Calculations on AgCl6Cs2In double perovskite (after r2SCAN+rVV10 structural relaxation) with PBEsol with ACBN0's U's yield a computed band gap of 1.91 eV.